Simulation summary

Calculations on orthorhombic CaCuOSe (Pmmm) with DFT (PBE) yield an atomic volume of 19 Å^3/atom.

With r2SCAN+D3(BJ), we obtain for rhombohedral PbSnAs2 (R3m) (remark: doubtful: it includes the strain energy of another functional's geometry) a formation enthalpy of 0.0 eV/atom.

Calculations on VTaO2Se2 (Cmmm) with DFT (PBEsol) yield a magnetization M of 0.0 μB/atom.

Calculations on orthorhombic PbSi3O8 (Cmmm) with LAK yield a calculated minimum direct energy gap of 2.269 eV.